First-principles data

crystal  space group  case  method  remark  M_tot per cell [Bohr magnetons]  largest local magnetic moment (spin contribution) [Bohr magnetons]
hexagonal tungsten trioxide  P63/mcm  neutral missing oxygen atom (v_O) (next to 1 W), 24-atom cell  HSE06 hybrid DFT  doubtful  0.250  0.062